DFT results

r2SCAN+rVV10 gives Mg2PbAs2 in P63/mmc a magnetization M of 0.0 μB per atom. HSE06 gives orthorhombic KCuZnP4 in #22 a magnetization M of 0.0 μB per atom. r2SCAN+U predicts that orthorhombic BaCu2Ge2O7 in #62 has a magnetization M of 0.0 μB per atom. r²SCAN predicts that hexagonal Hf2B2N in #194 has a magnetization M of 0.0 μB per atom. r²SCAN predicts that triclinic NaDyF4 in #1 (remark: 4f moments left out) has a magnetization M of 0.0 μB per atom. r²SCAN predicts that trigonal Ti3Ru3AsP2 in #143 has a magnetization M of 0.0 μB per atom. r²SCAN predicts that monoclinic Pd3SnO8 in #14 has a magnetization M of 0.0 μB per atom. r²SCAN gives trigonal KBa2CrNbReO9 in #156 a magnetization M of 0.1 μB per atom. r2SCAN+rVV10 predicts that orthorhombic Rb3CuO2F2 in #71 has a magnetization M of 0.0 μB per atom. r2SCAN+rVV10 gives orthorhombic yttrium sesquisulfide in #70 a magnetization M of 0.0 μB per atom. r²SCAN gives rhombohedral Al2WCN2 in #160 a magnetization M of 0.0 μB per atom. GGA-PBEsol predicts that monoclinic MgTi3Ta2N6 in #12 has a magnetization M of 0.0 μB per atom. rev-vdW-DF2 gives orthorhombic InAlSe3 in #36 a magnetization M of 0.0 μB per atom. HSEsol gives monoclinic SrCaYInTe4 in #10 a magnetization M of 0.0 μB per atom. r2SCAN+rVV10 gives orthorhombic CsDyCdTe3 in #63 (remark: 4f moments left out) a magnetization M of 0.0 μB per atom. r²SCAN gives r-BN in R3m a magnetization M of 0.0 μB per atom. r²SCAN gives tetragonal NiCu3Zn2 in #123 a magnetization M of 0.0 μB per atom. r²SCAN gives orthorhombic In3Se2S2 in #74 a magnetization M of 0.0 μB per atom. GGA-PBEsol predicts that tetragonal Nb5Be2Si in #140 has a magnetization M of 0.0 μB per atom. r²SCAN gives Hf6Se2S in P-3m1 a magnetization M of 0.0 μB per atom. r²SCAN gives orthorhombic Zn3Ga4N6 in #58 a magnetization M of 0.0 μB per atom. r²SCAN gives CaCo4 in I4/mmm a magnetization M of 1.3 μB per atom. r2SCAN+rVV10 predicts that tetragonal BaSnS in #129 has a magnetization M of 0.0 μB per atom. r2SCAN+rVV10 gives monoclinic Sr2B6O11 in #13 a magnetization M of 0.0 μB per atom.